HSEsol gives a neutral Ge vacancy in MgLaPtGe2 (I-4m2) (25-atom cell) a density of states within about 0.4 eV of the Fermi level of 0.314 states/eV per atom. HSE06 hybrid DFT gives a neutral Ni monovacancy (11-fold site) in As2Ni5 (C2/c) (28-atom cell) a density of states within about 0.4 eV of the Fermi level of 0.386 states/eV per atom. HSE06 hybrid DFT predicts that Al2C (P63/mmc) has a density of states within about 0.4 eV of the Fermi level of 0.021 states/eV per atom. GGA-PBEsol predicts that a neutral Mg-on-Ni antisite in Mg3Ni2Ga (Fd-3m) (24-atom cell) has a density of states within about 0.4 eV of the Fermi level of 0.425 states/eV per atom.